First-principles data

| crystal | space group | functional | result |
|---|---|---|---|
| ScSe | P-6m2 | DFT-r2SCAN | states at the Fermi level per eV per atom of its element (Sc 3d) 0.49; states at the Fermi level per eV per atom of its element (Se 4p) 0.019 |
| YMgAg | Pnma | DFT-r2SCAN | states at the Fermi level per eV per atom of its element (Y 4d) 1.11; states at the Fermi level per eV per atom of its element (Ag 4d) 0.040 |
| Br3 La6 Os2 Pt1 | #12 | r2SCAN+rVV10 | states at the Fermi level per eV per atom of its element (La 5d) 0.50; states at the Fermi level per eV per atom of its element (La 4f) 0.040; states at the Fermi level per eV per atom of its element (Os 5d) 0.080; states at the Fermi level per eV per atom of its element (Pt 5d) 0.036; states at the Fermi level per eV per atom of its element (Br 4p) 0.036 |
| Sc3RuAl3Sn2 | P-62m | DFT-r2SCAN | states at the Fermi level per eV per atom of its element (Sc 3d) 0.53; states at the Fermi level per eV per atom of its element (Ru 4d) 0.17; states at the Fermi level per eV per atom of its element (Al 3p) 0.11; states at the Fermi level per eV per atom of its element (Sn 5s) 0.004; states at the Fermi level per eV per atom of its element (Sn 5p) 0.11 |